Simulation summary

At the r²SCAN+U+rVV10 level, TlCoIrCl6 (C2) shows a distance to the next valence band of its spin of 0.02 eV. At the DFT-r2SCAN level, Ba4IrO6 (R-3c) shows a distance to the next valence band of its spin of 0.00 eV. According to DFT-r2SCAN, LiCrS2 (P-3m1) has a distance to the next valence band of its spin of 0.00 eV. At the r²SCAN+U level, CuCrW2O8 (C2/c) shows a distance to the next valence band of its spin of 0.01 eV. According to r²SCAN+rVV10, K2Ac2PaTe6 (C2/m) has a distance to the next valence band of its spin of 1.08 eV and a distance to the valence top of the other spin of 1.09 eV. According to DFT-r2SCAN, K2PuNb3O12 (R-3m) has a distance to the next valence band of its spin of 0.00 eV. According to r²SCAN+U, Ba3SrCo4O12 (Pm) has a distance to the next valence band of its spin of 0.04 eV. At the r²SCAN+U+rVV10 level, Ti2I5Br (Amm2) shows a distance to the next valence band of its spin of 0.14 eV. At the r²SCAN+U level, SrBiCoRuO6 (Pc) shows a distance to the next valence band of its spin of 0.00 eV. According to DFT-r2SCAN, MnGaPa2O8 (C2/m) has a distance to the next valence band of its spin of 0.00 eV. At the DFT-r2SCAN level, Tm2CrS4 (Pca2_1) shows a distance to the next valence band of its spin of 0.00 eV. According to r²SCAN+U, Mn(BF4)F (C2/c) has a distance to the next valence band of its spin of 1.08 eV.